Computed values

crystal	symmetry	theory	result
Ba2Y2O5	P4/mmm	HSE06	calculated band-gap energy 3.54 eV
BiCu2Cl6	C2	r2SCAN+U+rVV10	magnetic moment 0.11 μB/atom